First-principles data

Crystal, Space group, System, Theory, Result
Ga3InN4, "Cm, monoclinic", ε_biax = -3% in the (100) plane, GGA-PBEsol, maximum first-shell Ga–neighbour separation r_max 2.003 Å; strain along the (100) plane normal 1.723 %
Al3GaMg2O8, "C2/m, monoclinic", ε_biax = -2.4% in the (100) plane, GGA-PBE, maximum first-shell Ga–neighbour separation r_max 2.007 Å; strain along the (100) plane normal 2.151 %
InGaSTe, Fmmm, at 1 GPa, r2SCAN meta-GGA, maximum first-shell Ga–neighbour separation r_max 3.944 Å; volumetric change -3.564 %
Ga2LaPd, "Cmmm, orthorhombic", uniaxial strain ε = -1% along [001], GGA-PBE, maximum first-shell Ga–neighbour separation r_max 2.608 Å; avg. transverse strain ε_T 0.270 %
As7Ga4In4Sb, "Amm2, orthorhombic", -, GGA-PBEsol, maximum first-shell Ga–neighbour separation r_max 2.603 Å
Al3GaN4, "Pm, monoclinic", ε_biax = +1.5% in the (001) plane, GGA-PBEsol, maximum first-shell Ga–neighbour separation r_max 1.976 Å; strain along the (001) plane normal -0.930 %
InGa2N3, Cmc21, -0.5% uniaxial strain along [100], GGA-PBEsol, maximum first-shell Ga–neighbour separation r_max 1.974 Å
NaGaSi2O6, C2/c, +0.75% uniaxial strain along [010], GGA-PBE, maximum first-shell Ga–neighbour separation r_max 2.128 Å; avg. transverse strain ε_T -0.178 %
Ga4Al2P3As3, Cm, +1% uniaxial strain along [010], GGA-PBE, maximum first-shell Ga–neighbour separation r_max 2.491 Å; avg. transverse strain ε_T -0.219 %
GaInPSb, "Pm, monoclinic", ε_biax = +0.75% in the (001) plane, GGA-PBE, maximum first-shell Ga–neighbour separation r_max 2.713 Å; strain along the (001) plane normal -0.515 %
Al3GaTi4, "Pmmm, orthorhombic", -, GGA-PBE, maximum first-shell Ga–neighbour separation r_max 2.828 Å
AlGaIn2P4, "Cm, monoclinic", ε_biax = -2% in the (001) plane, r2SCAN meta-GGA, maximum first-shell Ga–neighbour separation r_max 2.373 Å; strain along the (001) plane normal 1.659 %